| Compound | Symmetry | Case | Theory | Remark | Excess energy per unit surface area vs. the bulk and free H2 molecules [J/m²] |
|---|---|---|---|---|---|
| trigonal SiGe (11-20) | P3m1 | 4.0 Å film with H-terminated surfaces | r2SCAN+SOC | doubtful: it includes the strain energy of another functional's geometry | 0.215 |
| 3C-SiC (110) | - | 6.2 Å film with H-terminated surfaces | rSCAN | doubtful: it includes the strain energy of another functional's geometry | -0.090 |